{"compound": "BaAg2GeS4", "space_group": "I222", "system": "(100) surface, 10.0 Å film", "method": "HISS", "remark": "doubtful: a label or description may not fit the structure that was computed", "calculated direct band gap [eV]": 2.594}
{"compound": "Cu2C3S3", "space_group": "P-1, no. 2", "system": "Bi_Cu (site 1 of 3), 25% Bi doping", "method": "rev-vdW-DF2", "average DOS within approximately ±0.4 eV of the Fermi level [states/eV per atom]": 0.250}